Calculated properties

formula, theory, remark, "log10 of the reverse rate coefficient in s⁻¹ per surface site at 300 °C, for unit coverages of the reacting species"
RuH₂(PF₃)₄* → RuH₂(PF₃)₃* + PF₃* on Al-terminated RuAl(100), harmonic transition-state theory on rev-vdW-DF2, "this method missed its lab check on barriers; an adsorbate has partly split; only an estimate, as no saddle converged", -8.5